| compound | system | functional | remark | result |
|---|---|---|---|---|
| α-cristobalite SiO<sub>2</sub>(101) surface with 4.9 NH<sub>2</sub>/nm² | band of the twist of NH2 bonded to Hf and Si (mixed with the wag of NH2 bonded to Hf and Si; the lower in wavenumber of 2 such; one mode per cell) at the reacting site after the step N-H* + HfCl4 → N-HfCl3* + HCl, 1.6 nm² surface cell | PBEsol | such values missed their lab check in r2SCAN+rVV10; one of several forms of this termination; the product may have lower forms | ν̃_harm 948 cm⁻¹ |
| clean Si(001)-2×1 | band of the antisymmetric deformation of SnH3 bonded to Si (2 modes per cell) at the reacting site after the step SnH4(g) → SnH3* + H* (at the two atoms of one dimer (bare Si and bare Si)), 2.4 nm² cell | PBEsol | the product may have lower forms | harmonic band position averaged over modes with intensities as weights 682 cm⁻¹ |